Simulation summary

crystal  space group  case  method  remark  result
Zr4Al3  P6/mmm  Al on Zr's site paired with interstitial Zr, lowest such form found  r2SCAN + dilute-defect thermodynamics  not checked against measurements; uses lower magnetic states in which it wasn't relaxed  apparent defect formation energy at 300 °C, stoichiometric composition 4.46 eV; apparent activation energy of defect formation at 300 °C for a 0.2 at.% Al excess 3.55 eV; apparent activation energy of defect formation at 300 °C for a 0.2 at.% Zr excess 5.37 eV
LuSi  #63  Lu$_\text{Si}$  r2SCAN + dilute-defect thermodynamics  not checked against measurements  apparent defect formation energy at 300 °C, stoichiometric composition 4.56 eV; apparent activation energy of defect formation at 300 °C for a 0.2 at.% Lu excess 0.34 eV; apparent activation energy of defect formation at 300 °C for a 0.2 at.% Si excess 7.46 eV
Os$_2$Al$_3$  #139  Vac$_\text{Al}$, Wyckoff site of multiplicity 2 (4/mmm)  PBEsol + dilute-defect thermodynamics  the same calculation in r2SCAN missed its lab check on diffusion in compounds; uses lower magnetic states in which it wasn't relaxed  apparent defect formation energy at 300 °C, stoichiometric composition 3.80 eV; apparent activation energy of defect formation at 300 °C for a 0.2 at.% Al excess 4.35 eV; apparent activation energy of defect formation at 300 °C for a 0.2 at.% Os excess 3.26 eV
Al$_2$Ca  #227  Al$_\text{i}$, Al-Al split interstitial on the Al site, lowest-energy configuration found  PBEsol + dilute-defect thermodynamics  not checked against measurements  apparent defect formation energy at 300 °C, stoichiometric composition 3.09 eV; apparent activation energy of defect formation at 300 °C for a 0.2 at.% Al excess 2.65 eV; apparent activation energy of defect formation at 300 °C for a 0.2 at.% Ca excess 3.64 eV